According to ωB97M(2)//PBE0-D3(BJ), the gas-phase reaction Fe(dmbd)(CO)3 → Fe(dmbd)(CO)2 + CO (dmbd: 2,3-dimethylbutadiene) (remark: this method missed its lab check; far from the other functionals; a ground state's spin is unsure) has a bond dissociation enthalpy at 298 K of 333.9 kJ/mol.

At the r2SCAN+rVV10 level, atomic F adsorbed on α-cristobalite SiO2(101) with 4.9 Si-CH3 per nm² (coverage of 0.61 nm⁻²) (remark: not checked against measurements; at best metastable, as a reacted form is lower in r2SCAN+rVV10; a bond of the surface opens) shows an adsorption energy (negative if bound) of -0.82 eV and an adsorption energy (against half a free F2 molecule) of 0.04 eV.

At the ωB97X-D3(BJ) level, gaseous SiCl2BrI (name: bromodichloroiodosilane) shows a Si-Cl distance (center to ligand) of 2.024 Å, a Si-Br distance of 2.182 Å, a Si-I distance of 2.387 Å, a Br-Si-Cl angle of 109 degrees, a Br-Si-I angle of 110 degrees and a Cl-Si-Cl angle of 109 degrees.

At the r2SCAN meta-GGA level, an interstitial N2 molecule in amorphous In-Ga-Zn oxide (In:Ga:Zn = 1:1:2) (at a site beside a void where it rests at charge 0 as an N2 molecule, with N bonded to no metal, and N bonded to no metal, Fermi level at the conduction band minimum, against N2 gas) (remark: a learned potential made the glass; not checked against measurements; without dispersion; one site in one model) shows a formation energy (charge 0) of 0.62 eV.

At the transition-state theory on optB88-vdW//r2SCAN+rVV10 (no better than guessing on published processes) level, the initial uptake of Mo(CO)6 after the inhibitor benzotriazole (100 Pa; a full layer wherever it stays) on clean (110) surface of molybdenum in comparison with amorphous SiO2 bearing 4.1 OH per square nanometer (under 10 Pa of precursor) (remark: r2SCAN+rVV10 missed its lab check on sticking probabilities; first steps on ideal surfaces, not a film's selectivity; one patch of a glass that a learned potential made; the slab has a lower form; this approach missed its lab check on selectivity; uptake on Mo(110) is rough; uptake on SiO2 may be too low) shows a log10 of the uptake rate on Mo(110) over that on SiO2 (150 °C) of 7.1.

At the transition-state theory on rev-vdW-DF2//r2SCAN+rVV10 level, TiCl4 adsorbed on a full inhibitor layer of acetic acid (bound by AcOH + OH* → C2H3O2* + H2O; 4.1 per nm²), less one molecule per cell, on amorphous TiO2 with 4.1 OH per nm² (1.46 nm² cell) (remark: not checked against measurements; one patch of a glass that a learned potential made; with estimated vibrations) shows a Arrhenius activation energy of molecular desorption (250 °C) of 0.65 eV, a log10 of the rate constant of molecular desorption in s⁻¹ (150 °C) of 9.7, a log10 of the rate constant of molecular desorption in s⁻¹ (250 °C) of 11.2 and a log10 of the rate constant of molecular desorption in s⁻¹ (350 °C) of 12.2.

At the r2SCAN ΔSCF on r2SCAN+rVV10 geometries level, an O atom (bonded to C, and to Si of the surface) of intact adsorbed butanal on amorphous Si3N4 with 4.3 NH2 and 4.3 NH per nm² (coverage 0.86 per nm²) (remark: not checked against measurements; one small patch, and a learned potential made the glass; the surface is metastable, as it has a lower form; at best metastable, as a reacted form is lower) shows a core-level O 1s binding-energy shift (relative to O bonded to C in gaseous butanal) of -3.09 eV, an initial-state part of the O 1s shift (relative to O bonded to C in gaseous butanal) of -1.42 eV and a final-state (screening) part of the O 1s shift (relative to O bonded to C in gaseous butanal) of -1.67 eV.

According to r2SCAN meta-GGA, the C_O–H_i pair in monoclinic zirconium(IV) oxide (charge -1, at a 4-fold site of O, C1 symmetry, local vibrational mode: the highest of 2, mainly a stretch of C-H) (remark: the structure may be metastable in r2SCAN) has a harmonic wavenumber of 2979 cm-1, a harmonic wavenumber (D in place of the defect's H) of 2187 cm-1 and a harmonic wavenumber (¹³C in place of ¹²C at the defect's C) of 2970 cm-1.

At the a collision-limit estimate on ωB97M-V//PBE0-D3(BJ) with Lindemann falloff level, the gas-phase reaction CH3CH(CH3)NCHCHNC(CH2)CH3 → CH3CHNCHCHNC(CH2)CH3 + CH3 (remark: not checked against measurements) shows a log10 of an upper bound on the rate constant in s⁻¹ (300 °C, in 100 Pa of N2) of -8.0.

According to ωB97M-V/SMD//B3LYP-D4, the second transition state in the aqueous cleavage of the Si-O bond of SiF3-OSi(OH)2F (a cluster model of SiO2) by OH⁻ (3 further explicit waters, etchant at 1 mol/L, associative path; at this point: 2 H transfers) has a Si-O Wiberg bond order (bond to the leaving group) of 0.69, an intrinsic atomic orbital charge on the central Si of 2.02 e and an intrinsic atomic orbital charge on the leaving O of -1.04 e.

At the harmonic transition-state theory on optB88-vdW//rev-vdW-DF2 level, the reaction CN* → C* + N* on Ir(111) (remark: the same calculation in rev-vdW-DF2 missed its lab check on barriers) shows a log10 of the forward rate constant in s⁻¹ (200 °C) of -4.7, a log10 of the forward rate constant in s⁻¹ (300 °C) of -1.8, a log10 of the forward rate constant in s⁻¹ (400 °C) of 0.3 and a log10 of the backward rate constant in s⁻¹ (300 °C, per site at unit coverages) of -4.0.

According to PBEsol on rescaled r2SCAN geometries (VASP), Sn on Al's site at the coherent twin boundary on (111) in Al in Fm-3m (remark: not checked against measurements) has a segregation energy (on the site nearest the fault plane, negative if bound) of -0.079 eV.

At the r2SCAN meta-GGA level, an O atom (bonded to 2 In and 1 Zn; to 2 In and 1 Ga without the defect; 1.68 Å from the defect) at interstitial H (charge -1; as a hydroxyl; nearest metals Ga at 2.6 Å, In at 2.7 Å, In at 2.8 Å, In at 2.9 Å and Zn at 2.9 Å) in non-crystalline In–Ga–Zn oxide with [In]:[Ga]:[Zn] = 1:4:1 (remark: such values missed their lab check; a learned potential made the glass; metals trap two of the electrons, and in HSE06 such forms are almost never as stable as charge +1; includes a lasting rearrangement of the glass) shows a quadrupole coupling C_Q of ¹⁷O of 3.15 MHz and a field-gradient asymmetry η of 0.26.

At the optB88-vdW//rev-vdW-DF2 level, the bond scission of adsorbed MoO2Br that gives MoOBr* and O* on molybdenum (321) (remark: this method puts whole depositions too far uphill) shows a reaction energy (each species adsorbed separately) of -0.36 eV.

At the transition-state theory with Eckart tunneling on ωB97M-V//ωB97X-D3(BJ) level, the gas-phase ligand exchange Zn(CH3)2 + Zn(C2H5)2 → Zn(C2H5)(CH3) + Zn(C2H5)(CH3) (remark: not checked against measurements) shows a log10 of the reaction probability per collision (100 °C, high-pressure limit) of -7.4, a log10 of the reaction probability per collision (200 °C, high-pressure limit) of -6.9, a log10 of the reaction probability per collision (300 °C, high-pressure limit) of -6.6 and a log10 of the reaction probability per collision (400 °C, high-pressure limit) of -6.4.

At the r2SCAN+rVV10 level, AlMe2Cl adsorbed on AlN(0001), with NH2 on three in four of the top Al atoms and NH3 on the rest (coverage 1.00 per nm², intact) (remark: the slab has an unscreened polarization field) shows a deformation energy of the surface of 0.57 eV, a deformation energy of the adsorbate of 0.70 eV, an interaction energy of the deformed adsorbate and surface of -2.68 eV and a nonlocal dispersion term of the adsorption energy of -0.36 eV.

According to r2SCAN-D4/SMD//B3LYP-D4, the aqueous reaction Si(NH2)3(NHCH3) + HF → CH3(NH2) + SiF(NH2)3 (undissociated molecules at 1 mol/L in pure water, no explicit solvent) (remark: checked against only a few measurements; the continuum hydrates HF too weakly) has a Gibbs energy of reaction at 25 °C of -106.6 kJ/mol.

At the RPBE level, O interstitial at the asymmetric 86° (8 -9 1 5)/(4 -3 -1 -15) grain boundary in hcp Ru (position 42 in the MLIP stability order of 143 sites (most stable = 1), coverage of 0.97 solute atoms per nm²) (remark: not checked against measurements) shows a segregation energy from its most stable site in bulk Ru (negative if bound) of -1.58 eV.

At the PBE0-D3(BJ) level, the gas-phase reaction Pt(CH3)3Cp → Pt(CH3)2Cp + CH3 (remark: not checked against measurements) shows a reaction enthalpy at 298 K of 212.0 kJ/mol and a reaction entropy at 298 K and 1 bar of 164 J/(mol K).

According to r2SCAN+rVV10, the etch step *WF3 + *F → WF4(g) (the W is an adatom, and takes F from the terrace) on W(110) with 0.9×10¹⁴ F/cm² on its terrace (1.13 nm² slab cell) (remark: not checked against measurements) has a reaction energy (to the adsorbed products, before desorption) of 0.32 eV.

At the HSE06 hybrid DFT level, the Sn_Ga–F_i pair in InGaZnO4 (indium gallium zinc oxide) in P2/m (Ga and Zn ordered in rows, charge +1, spin 1/2, about Cs symmetry, nucleus: Zn with 4 O at 1.96 to 1.99 Å, 3.53 Å from the atom with the most spin, mean of 2 alike) shows a quadrupole coupling eQVzz/h of ⁶⁷Zn of 7.89 MHz, a field-gradient asymmetry η of 0.81, a net spin on the atom (in its Voronoi cell) of 0.004 electrons, a net s spin on the atom (in its PAW sphere) of -0.002 electrons, a net p spin on the atom (in its PAW sphere) of -0.001 electrons and a net d spin on the atom (in its PAW sphere) of 0.006 electrons.

According to RPBE//PBE0-D3(BJ), the gas-phase reaction CH3N(CH3)CHO → HN(CH3)2 + CO (remark: the same calculation in ωB97M-V missed its lab check on main-group barriers) has an activation enthalpy at 298 K (one step) of 302.8 kJ/mol.

According to ωB97X-D3(BJ), the transition state of the gas-phase reaction HfCpCl3 + Si(NH2)(OSiH3)3 → Hf(NH2)Cl3 + Si(OSiH3)3(cyclo[CHCHCHCHCH]) (singlet path; second reactant: a molecular model of an amino group on oxide; surface modeled: silicon oxynitride) (remark: another of the model's groups binds in the highest saddle, which may lie too low) has a Si-C distance (forming bond) of 2.56 Å and a Si-C Mayer bond order (forming bond) of 0.27.

According to HSE06 hybrid DFT, F on C's site next to a vacancy of Si in 4H-SiC in P63mc (4H polytype, charge 0, spin 1/2, on the hexagonal site of C and the quasi-cubic site of Si, about C1 symmetry, nucleus: Si with 4 C at 1.83 to 1.90 Å, 1.83 Å from the atom with the most spin, the 2nd highest in isotropic coupling's size of 3 such) (remark: the isotropic part lacks core polarization) has an isotropic ²⁹Si hyperfine coupling a of 29.2 MHz and an axial ²⁹Si hyperfine coupling b (A∥ = a + 2b) of 0.53 MHz.